Simulation summary

According to PET-OMAD-S (machine-learned potential), Rh (Fm-3m) has a bulk modulus B0 of 275 GPa. In experiments on it, the bulk modulus is 270.4 GPa (300 K). At the SevenNet-0 (machine-learned potential) level, AlScO3 (R-3) shows a bulk modulus B0 of 193 GPa. When AlScO3 (orthorhombic perovskite, Pnma) is measured, the bulk modulus is 218 GPa (298 K).